Computed values

Q: What does DFT (LDA) give for GeSi$_2$N$_4$ (space group P2$_1$/m, No. 11) (+2% biaxial strain in the (001) plane)?
A: The length of lattice vector a is 7.845 Å, the unit cell dimension b is 3.005 Å, the cell parameter along the c axis is 7.670 Å, the density is 3.940 g/cc, the nearest-neighbor distance averaged over all atoms is 1.745 Å and the shortest Si nearest-neighbour distance is 1.723 Å.

Task: estimate the DFT-PBE result for Fe$_2$Co$_3$Pt$_3$ (space group P$\bar{4}$m2, No. 115) (+0.8% biaxial strain in the (001) plane).
Answer: length of lattice vector a 3.772 Å, cell parameter along the c axis 7.423 Å, density 13.73 g/cc, nearest-neighbor distance averaged over all atoms 2.610 Å, shortest Fe nearest-neighbour distance 2.590 Å and longest Fe–X distance (X = first-shell neighbor) 2.704 Å

Task: estimate the DFT-PBEsol result for ScGa$_2$AlO$_6$ (space group R3, No. 146).
Answer: length of lattice vector a 5.025 Å, cell parameter along the c axis 13.60 Å, density 5.149 g/cc and nearest-neighbor distance averaged over all atoms 1.926 Å

Q: What does DFT-PBE give for CoTaSi$_2$ (space group Pnma, No. 62)?
A: The length of lattice vector a is 6.494 Å, the unit cell dimension b is 3.822 Å and the cell parameter along the c axis is 8.823 Å.